First-principles data

Compound; Space group; Theory; Remark; E_mix (ref. MnSO4 and FeSO4, both Cmcm) [meV atom⁻¹]
MnFeS2O8; C2/m; PBE+U; doubtful: it includes the strain energy of another functional's geometry; -8.484